Relaxed structures from a DFT study of the gas-phase silylation In(CH3)3 + Si2Cl6 → In(SiCl3)(CH3)2 + SiCl3CH3

They can include metastable forms and fragments. Learned potentials proposed many of the starting structures.

The products' complex (3 C, 6 Cl, 9 H, 1 In and 2 Si atoms, singlet), relaxed in ωB97X-D3(BJ):
21
pbc="F F F"
In 0.1 -0.752 -1.262
C -0.546 2.144 1.538
H -1.433 2.323 0.913
H -0.4 3.004 2.209
H 0.34 2.046 0.895
C -0.603 -2.711 -1.771
H -1.702 -2.735 -1.834
H -0.198 -3.013 -2.749
H -0.272 -3.447 -1.024
C -0.841 1.071 -1.889
H -0.259 1.961 -1.613
H -1.846 1.149 -1.447
H -0.961 1.062 -2.984
Cl -1.125 -1.004 1.319
Si -0.77 0.63 2.545
Cl -2.394 0.765 3.753
Cl 0.859 0.195 3.655
Si 2.451 -0.676 -0.276
Cl 3.002 1.135 0.552
Cl 3.857 -1.069 -1.73
Cl 2.741 -2.08 1.199

An intermediate (3 C, 6 Cl, 9 H, 1 In and 2 Si atoms, singlet), relaxed in ωB97X-D3(BJ):
21
pbc="F F F"
In 0.086 1.561 -0.356
C -1.194 -0.996 -0.368
H -1.867 -0.172 -0.075
H -0.496 -0.719 -1.177
H -1.862 -1.746 -0.821
C -0.732 2.325 1.422
H 0.067 2.424 2.168
H -1.484 1.626 1.811
H -1.197 3.303 1.235
C 0.317 1.585 -2.451
H 0.901 0.703 -2.75
H -0.66 1.567 -2.955
H 0.86 2.491 -2.756
Cl 2.134 -2.034 -1.698
Si 1.83 -1.585 0.297
Cl 2.384 0.581 0.261
Cl 3.433 -2.327 1.315
Si -0.426 -1.845 1.143
Cl 0.252 -0.677 2.765
Cl -2.339 -2.179 2.063
Cl -0.005 -3.887 0.926
